According to r²SCAN, a dilute Cr solute in VNiP [Pnma] (remark: it replaces V) has an enthalpy of solution at saturation of 0.08 eV, a volume change of 0.6 Å³ per solute atom and a magnetic moment of the solute atom of 2.8 Bohr magnetons.
According to r²SCAN with HSE06 band edges, B substituting for Si in sillimanite (Al2SiO5) (at the defect's most favorable μ limit) (remark: further charges may be stable) has an E_form (E_F at midgap) of 0.72 eV.